Al2PSb (P-4m2), +2.4% uniaxial strain along [110], other dimensions held / GW (G0W0 from PBE) / theoretical smallest direct gap: 1.163 eV
tetragonal Nb₂ZrTiN₄ (P4mm) / PBEsol / bulk modulus: 302 GPa